Calculated properties

| compound | case | functional | remark | result |
|---|---|---|---|---|
| Mo(110) (clean surface) | reaction [C8H17S]* + MoCl5 → Cl* + [C8H17S]MoCl4* at a full inhibitor layer of 1-octanethiol (bound by OctSH → C8H17S* + ½ H2; 5.9 per nm²), less one molecule per cell,, 1.54 nm² supercell | optB88-vdW//r2SCAN+rVV10 | not checked against measurements; the reference layer relaxed to a lower form; the top may be a constrained point on the way into the layer | transition-state energy (relative to the separated reactants) -0.32 eV |
| amorphous SiO2 with 4.1 OH per nm² | reaction O-H* + HfCl4 → O-HfCl3* + HCl at a full inhibitor layer of methanesulfonic acid (bound by MeSO3H + OH* → CH3SO3* + H2O; 3.4 per nm²), 1.45 nm² cell | HSE06-D3(BJ)//r2SCAN+rVV10 | not checked against measurements; one patch of a glass that a learned potential made; the slab has a lower form | transition-state energy (relative to the separated reactants) 0.49 eV; activation barrier (from the adsorbed state) 1.88 eV; shift of the transition-state energy by the inhibitor (inhibited less uninhibited surface, each at its best site) 1.23 eV; reaction energy (from the separated reactants to the adsorbed products) 0.41 eV; reaction energy (from the separated reactants to the separated products) -0.20 eV |
| bare W(110) | reaction [C2H3O2]* + MoCp2H2 → H* + [C2H3O2]MoH(C5H5)2* (MoCp2H2 = bis(cyclopentadienyl)dihydridomolybdenum) at a full inhibitor layer of acetic acid (bound by AcOH → C2H3O2* + ½ H2; 7.4 per nm²), 1.48 nm² cell | optB88-vdW//r2SCAN+rVV10 | not checked against measurements; from a constrained structure, not a true saddle | transition-state energy (relative to the separated reactants) 8.49 eV; activation barrier (from the adsorbed state) 9.09 eV |
| Ru(0001) (clean surface) | reaction Hf(OtBu)4 → Hf(OtBu)3* + OtBu* (Hf(OtBu)4 = tetrakis(tert-butoxo)hafnium) at a full inhibitor layer of butanethiol (bound by BuSH → C4H9S* + ½ H2; 5.7 per nm²), 1.57 nm² supercell | r2SCAN+rVV10 | not checked against measurements; a surface atom is drawn up, over an unknown barrier; from a constrained structure, not a true saddle | transition-state energy (relative to the separated reactants) 8.72 eV; activation barrier (from the adsorbed state) 9.50 eV; shift of the transition-state energy by the inhibitor (inhibited less uninhibited surface, each at its best site) 11.16 eV |
| amorphous Si2N2O network | reaction Si-O + H2 → Si-H + H-O of one molecule with one Si-O bond, lowest among the bonds of this kind examined | rev-vdW-DF2 on r2SCAN+rVV10 geometries | barely checked against measurements; a learned potential made the glass; probably about 0.2 eV too low, to judge by coupled cluster on molecules; the attacked bond doesn't fully break | transition-state energy (relative to the free gas and the empty glass) 1.58 eV |
| bare C54 TiSi2(001) surface | reaction Mo(cht)(CO)3 → C10H7MoO3* + H* (by C-H scission; Mo(cht)(CO)3 = tricarbonyl(cycloheptatriene)molybdenum), 1.57 nm² supercell | rev-vdW-DF2//r2SCAN+rVV10 | r2SCAN+rVV10 missed its lab check on barriers; a lower path may exist; other bonds change too; the slab has a lower form | transition-state energy (relative to the separated reactants) -1.89 eV; largest barrier from a minimum on the path itself 1.09 eV |
| non-crystalline SiBCN with 8 atom % H (represented by Si28B24N54C8H10) | reaction Si-N + NH3 → Si-NH2 + H-N of one molecule with one Si-N bond, for cleavage of one 1.84 Å bond chosen for its low transition- and final-state energies, with attack on Si bound to 4 N and the leaving N bridging 3 Si at 108° and 129° to the cleaved bond | r2SCAN+rVV10 | barely checked against measurements; the glass is a bond-switching model; this glass's gap and easiest reactions may be those of defects; probably about 0.2 eV too low, to judge by coupled cluster on molecules | transition-state energy (relative to the free gas and the empty glass) -0.75 eV; activation barrier (from the molecule's lowest state beside the bond) 0.66 eV |
| a-SiO2 with OH:Si = 1:6 (Si36O75H6 cell) | reaction Si-OH + H2 → Si-H + H2O of one molecule with one Si-OH bond, attack on the Si of one SiO4 unit, at a 1.6 Å bond selected for a low-lying product, leaving O attached to 1 H and 1 Si at an angle of 118° | PBE0-D3(BJ) on r2SCAN+rVV10 geometries | barely checked against measurements; the glass is a bond-switching model; probably about 0.2 eV too low, to judge by coupled cluster on molecules; the highest of 2 saddles | transition-state energy (relative to the free gas and the empty glass) 2.34 eV; activation barrier (from the molecule's lowest state beside the bond) 2.50 eV |
| organosilicate glass (SiCOH) in porous form (methyl:Si = 2:3, cell formula Si27C18O45H54) | reaction Si-O + HCl → Si-Cl + H-O of one molecule with one Si-O bond, a single 1.63 Å bond, picked for its low TS energy, between the attacked Si (bound to 3 O, 1 C) and the leaving O (bound to 2 Si, bond angle 144°) | rev-vdW-DF2 on r2SCAN+rVV10 geometries | barely checked against measurements; the glass is a bond-switching model; probably about 0.2 eV too low, to judge by coupled cluster on molecules | transition-state energy (relative to the free gas and the empty glass) 0.86 eV; activation barrier (from the molecule's lowest state beside the bond) 1.17 eV |
| Pt(111) (clean surface) | reaction Ru(tmm)(CO)3 → Ru(tmm)(CO)2* + CO* (Ru(tmm)(CO)3 = tricarbonyl(trimethylenemethane)ruthenium) at a full inhibitor layer of bis(dimethylamino)dimethylsilane (bound by SiMe2(NMe2)2 → SiC6H17N2* + ½ H2; 1.2 per nm²), 1.67 nm² supercell | rev-vdW-DF2//r2SCAN+rVV10 | not checked against measurements | transition-state energy (relative to the separated reactants) -1.60 eV; activation barrier (from the adsorbed state) 0.02 eV; shift of the transition-state energy by the inhibitor (inhibited less uninhibited surface, each at its best site) 1.40 eV; reaction energy (from the separated reactants to the adsorbed products) -2.50 eV |
| amorphous Si3N4 with 4.3×10¹⁴ cm⁻² NH2 and 4.3×10¹⁴ cm⁻² NH | reaction N-H* + Ru(EtCp)2 → N-Ru(EtCp)* + EtCpH (Ru(EtCp)2 = bis(ethylcyclopentadienyl)ruthenium) at a full inhibitor layer of butanoic acid (bound by nPrCOOH + NH2* → C4H7O2* + NH3; 4.3 per nm²), 1.16 nm² supercell | rev-vdW-DF2//r2SCAN+rVV10 | not checked against measurements; from a constrained structure, not a true saddle; its edge-sharing tetrahedra may be unusually reactive; one patch of a glass that a learned potential made; the slab has a lower form | transition-state energy (relative to the separated reactants) 5.59 eV; activation barrier (from the adsorbed state) 6.33 eV; shift of the transition-state energy by the inhibitor (inhibited less uninhibited surface, each at its best site) 3.97 eV |
| non-crystalline Al2O3 with 7.2 surface OH groups per square nanometer | reaction O-H* + MoO2Cl2 → O-MoO2Cl* + HCl at a full inhibitor layer of aniline (bound by aniline + OH* → C6H6N* + H2O; 4.5 per nm²), less one molecule per cell,, 1.11 nm² supercell | r2SCAN+rVV10 | not checked against measurements; from a constrained structure, not a true saddle; one patch of a glass that a learned potential made; the slab has a lower form | transition-state energy (relative to the separated reactants) 0.00 eV; activation barrier (from the adsorbed state) 0.62 eV |
| organosilicate glass (SiCOH) with CH3/Si = 1/3 (Si30C10O55H30 model) | reaction Si-O + H2 → Si-H + H-O of one molecule with one Si-O bond, single typical site: bond length 1.61 Å, Si under attack with 4 O neighbors, departing O with 2 Si neighbors and a bond angle of 132° | PBE0-D3(BJ) on r2SCAN+rVV10 geometries | barely checked against measurements; the glass is a bond-switching model; probably about 0.2 eV too low, to judge by coupled cluster on molecules | transition-state energy (relative to the free gas and the empty glass) 2.59 eV; activation barrier (from the molecule's lowest state beside the bond) 2.71 eV |
| amorphous Ta2O5 with 4.7 OH per nm² | reaction O-H* + HfCl4 → O-HfCl3* + HCl at a full inhibitor layer of acetic acid (bound by AcOH + OH* → C2H3O2* + H2O; 3.9 per nm²), less one molecule per cell,, 1.27 nm² cell | ωB97M-V//r2SCAN+rVV10 | not checked against measurements; one patch of a glass that a learned potential made; the slab has a lower form | transition-state energy (relative to the separated reactants) -1.59 eV; activation barrier (from the adsorbed state) 0.65 eV; shift of the transition-state energy by the inhibitor (inhibited less uninhibited surface, each at its best site) -0.22 eV |
| hydrogen-covered 4H-SiC(11-20) | reaction SiH2(g) + H* → SiH3* (insertion in a surface bond) at a surface Si atom, 1.07 nm² surface cell | RPBE//r2SCAN+rVV10 | not checked against measurements; a structure isn't fully relaxed | transition-state energy (relative to the separated reactants) -0.40 eV |
| amorphous HfO2 with 6.7 OH per nm² | reaction O-H* + AlMe2(OiPr) → O-AlMe2* + iPrOH (AlMe2(OiPr) = isopropoxodimethylaluminium), 1.19 nm² cell | r2SCAN+rVV10 | this method missed its lab check on barriers; one patch of a glass that a learned potential made | transition-state energy (relative to the separated reactants) -2.28 eV |
| bare TiN(100) | reaction Mo(NtBu)2(NMe2)2 → Mo(NtBu)2(NMe2)* + NMe2* (Mo(NtBu)2(NMe2)2 = bis(tert-butylimido)bis(dimethylamido)molybdenum) at a full inhibitor layer of butylphosphonic acid (bound by BuPO3H2 → PC4H10O3* + ½ H2; 5.6 per nm²), less one molecule per cell,, 1.78 nm² cell | rev-vdW-DF2//r2SCAN+rVV10 | not checked against measurements; from a constrained structure, not a true saddle | transition-state energy (relative to the separated reactants) 6.87 eV; activation barrier (from the adsorbed state) 7.52 eV; shift of the transition-state energy by the inhibitor (inhibited less uninhibited surface, each at its best site) 9.05 eV |
| clean Si(001)-2x1 | reaction H2O(g) → OH* + H* (dissociative adsorption) at neighbouring atoms of two dimers in one row (bare Ge and bare Ge), 2.36 nm² surface cell | HSE06-D3(BJ)//r2SCAN+rVV10 | r2SCAN+rVV10 missed its lab check on barriers; a state with two lone dangling bonds may have a lower, spin-polarized form | transition-state energy (relative to the separated reactants) 0.34 eV; reverse barrier 1.32 eV |
| Cu(111) (clean surface) | reaction [C5HF6O2]* + Ru(EtCp)2 → EtCp* + [C5HF6O2]Ru(EtCp)* (Ru(EtCp)2 = bis(ethylcyclopentadienyl)ruthenium) at a full inhibitor layer of hexafluoroacetylacetone (enol) (bound by Hhfac → C5HO2F6* + ½ H2; 2.7 per nm²), 1.48 nm² supercell | r2SCAN+rVV10 | not checked against measurements; from a constrained structure, not a true saddle | transition-state energy (relative to the separated reactants) 3.50 eV; activation barrier (from the adsorbed state) 4.20 eV |
| Si22C22O33H66 model of organosilicate glass (SiCOH) with a methyl-to-silicon ratio of 1 | reaction Si-CH3 + HCl → Si-Cl + CH4 of one molecule with one Si-CH3 bond, one representative site, d(Si–C) = 1.84 Å, attacked Si bound to 3 O + 1 C, leaving C to 3 H + 1 Si, ∠Si–C–X = 110°, 111°, 112° | r2SCAN on r2SCAN+rVV10 geometries | barely checked against measurements; the glass is a bond-switching model; probably about 0.2 eV too low, to judge by coupled cluster on molecules | transition-state energy (relative to the free gas and the empty glass) 1.88 eV; activation barrier (from the molecule's lowest state beside the bond) 2.08 eV |
| Cu2O(100) with 5.6 bridging OH per nm² (a model of copper's native oxide) | reaction [C2H3O2]* + Hf(NMe2)4 → NMe2* + [C2H3O2]Hf(NMe2)3* (Hf(NMe2)4 = tetrakis(dimethylamido)hafnium) at a full inhibitor layer of acetic acid (bound by AcOH + OH* → C2H3O2* + H2O; 5.6 per nm²), 1.43 nm² cell | HSE06-D3(BJ)//r2SCAN+rVV10 | not checked against measurements; an unconfirmed saddle | transition-state energy (relative to the separated reactants) 1.10 eV; activation barrier (from the adsorbed state) 1.43 eV |
| wurtzite CoO(0001) with 5.7 bridging OH per nm² (a model of cobalt's native oxide) | reaction O-H* + HfCl4 → O-HfCl3* + HCl at a full inhibitor layer of butanethiol (bound by BuSH + OH* → C4H9S* + H2O; 5.7 per nm²), less one molecule per cell,, 1.40 nm² cell | optB88-vdW//r2SCAN+rVV10 | not checked against measurements; from a constrained structure, not a true saddle; the top may be a constrained point on the way into the layer; this method nearly closes the oxide's gap | transition-state energy (relative to the separated reactants) 0.09 eV; shift of the transition-state energy by the inhibitor (inhibited less uninhibited surface, each at its best site) 2.36 eV |
| non-crystalline TiO2 with 4.1 surface OH groups per square nanometer | reaction Ru(tmm)(CO)3 → Ru(tmm)(CO)2* + CO (Ru(tmm)(CO)3 = tricarbonyl(trimethylenemethane)ruthenium) at a full inhibitor layer of aniline (bound by aniline + OH* → C6H6N* + H2O; 2.7 per nm²), less one molecule per cell,, 1.46 nm² supercell | HSE06-D3(BJ)//r2SCAN+rVV10 | not checked against measurements; an unconfirmed saddle; one patch of a glass that a learned potential made | transition-state energy (relative to the separated reactants) 0.75 eV; activation barrier (from the adsorbed state) 1.60 eV; shift of the transition-state energy by the inhibitor (inhibited less uninhibited surface, each at its best site) -0.05 eV |
| non-crystalline InGaZnO4 with 6.9 surface OH groups per square nanometer | reaction [C6H6N]* + MoO2Cl2 → Cl* + [C6H6N]MoO2Cl at a full inhibitor layer of aniline (bound by aniline + OH* → C6H6N* + H2O; 4.3 per nm²), 1.16 nm² supercell | HSE06-D3(BJ)//r2SCAN+rVV10 | not checked against measurements; from a constrained structure, not a true saddle; one patch of a glass that a learned potential made; the slab has a lower form | transition-state energy (relative to the separated reactants) 0.08 eV; activation barrier (from the adsorbed state) 0.81 eV |
| hydrogenated amorphous silicon, with 10% H (modelled as H12Si108) | reaction Si-Si + NH3 → Si-NH2 + H-Si of one molecule with one Si-Si bond, at one 2.37 Å bond picked as typical, with the attacked Si bonded to 4 Si, and the leaving Si to 4 Si at angles of 90°, 96° and 116° to the bond | PBE0-D3(BJ) on r2SCAN+rVV10 geometries | barely checked against measurements; a learned potential made the glass; some cells of the glass have a lower form; probably about 0.2 eV too low, to judge by coupled cluster on molecules; the highest of 2 saddles | transition-state energy (relative to the free gas and the empty glass) 2.47 eV |
| Si28B6P4O75 model of BPSG with three B and two P for every 14 Si | reaction Si-O + NH3 → Si-NH2 + H-O of one molecule with one Si-O bond, lowest among the bonds of this kind examined | rev-vdW-DF2 on r2SCAN+rVV10 geometries | barely checked against measurements; the glass is a bond-switching model; probably about 0.2 eV too low, to judge by coupled cluster on molecules | transition-state energy (relative to the free gas and the empty glass) 0.08 eV |